First-principles data

Ag15InGa4 (P4/mmm) by r2SCAN meta-GGA -> ħω_p (intraband, unscreened) 7.81 eV, smallest principal Drude plasma energy ħω_p 7.54 eV, plasmonic figure of merit −ε′/ε″ at 633 nm 3.7, opaque-surface solar absorptance α_sol 15 %, visible light transmittance of a 10 nm film 43 %, spectral width of the indefinite-permittivity range 0.00 eV
Co2NiSi2 (Pmma) by r2SCAN meta-GGA -> ħω_p (intraband, unscreened) 4.31 eV, smallest principal Drude plasma energy ħω_p 2.39 eV, lowest bulk plasmon energy 20.47 eV, plasmonic figure of merit −ε′/ε″ at 633 nm 0.19, opaque-surface solar absorptance α_sol 43 %, visible light transmittance of a 10 nm film 32 %
Ge3Pt2Rh (R-3c) by r2SCAN meta-GGA -> ħω_p (intraband, unscreened) 6.76 eV, smallest principal Drude plasma energy ħω_p 5.70 eV, lowest bulk plasmon energy 18.47 eV, plasmonic figure of merit −ε′/ε″ at 633 nm 0.53, opaque-surface solar absorptance α_sol 35 %, visible light transmittance of a 10 nm film 32 %
InMg2Zn2 (P4/mbm) by r2SCAN meta-GGA -> ħω_p (intraband, unscreened) 7.25 eV, smallest principal Drude plasma energy ħω_p 6.44 eV, lowest bulk plasmon energy 2.22 eV, width of the transparency window above the plasmon 0.00 eV, plasmonic figure of merit −ε′/ε″ at 633 nm 1.8, opaque-surface solar absorptance α_sol 19 %
CCuFeLa2 (P4/mmm) by r2SCAN meta-GGA -> ħω_p (intraband, unscreened) 2.45 eV, smallest principal Drude plasma energy ħω_p 2.40 eV, lowest bulk plasmon energy 10.97 eV, opaque-surface solar absorptance α_sol 47 %, visible light transmittance of a 10 nm film 27 %, spectral width of the indefinite-permittivity range 0.00 eV
BaRuZn3 (Imma) by r2SCAN meta-GGA -> ħω_p (intraband, unscreened) 2.98 eV, smallest principal Drude plasma energy ħω_p 2.67 eV, lowest bulk plasmon energy 11.59 eV, plasmonic figure of merit −ε′/ε″ at 633 nm 0.31, opaque-surface solar absorptance α_sol 50 %, visible light transmittance of a 10 nm film 45 %
AuHf2NZr (P4/mmm) by r2SCAN meta-GGA -> ħω_p (intraband, unscreened) 3.96 eV, smallest principal Drude plasma energy ħω_p 3.83 eV, lowest bulk plasmon energy 3.88 eV, width of the transparency window above the plasmon 0.00 eV, opaque-surface solar absorptance α_sol 49 %, visible light transmittance of a 10 nm film 19 %
Au3Ca2Zn (Cm) by r2SCAN meta-GGA -> ħω_p (intraband, unscreened) 5.20 eV, smallest principal Drude plasma energy ħω_p 4.71 eV, lowest bulk plasmon energy 8.81 eV, plasmonic figure of merit −ε′/ε″ at 633 nm 0.31, opaque-surface solar absorptance α_sol 35 %, visible light transmittance of a 10 nm film 33 %
In2Pd9Pt (P4/mmm) by r2SCAN meta-GGA -> ħω_p (intraband, unscreened) 3.87 eV, smallest principal Drude plasma energy ħω_p 3.18 eV, plasmonic figure of merit −ε′/ε″ at 633 nm 0.60, opaque-surface solar absorptance α_sol 31 %, visible light transmittance of a 10 nm film 25 %, spectral width of the indefinite-permittivity range 0.00 eV
LaMgSi (P4/nmm) by r2SCAN meta-GGA -> ħω_p (intraband, unscreened) 2.10 eV, smallest principal Drude plasma energy ħω_p 1.81 eV, lowest bulk plasmon energy 13.06 eV, opaque-surface solar absorptance α_sol 51 %, visible light transmittance of a 10 nm film 19 %, spectral width of the indefinite-permittivity range 0.00 eV
Mg3InGa2 (P4/mmm) by r2SCAN meta-GGA -> ħω_p (intraband, unscreened) 9.48 eV, smallest principal Drude plasma energy ħω_p 8.88 eV, lowest bulk plasmon energy 12.51 eV, plasmonic figure of merit −ε′/ε″ at 633 nm 0.44, opaque-surface solar absorptance α_sol 16 %, visible light transmittance of a 10 nm film 15 %
AgMo6Se6 (C2/m) by r2SCAN+rVV10 -> ħω_p (intraband, unscreened) 1.48 eV, smallest principal Drude plasma energy ħω_p 0.45 eV, lowest bulk plasmon energy 20.56 eV, opaque-surface solar absorptance α_sol 60 %, visible light transmittance of a 10 nm film 27 %, spectral width of the indefinite-permittivity range 0.15 eV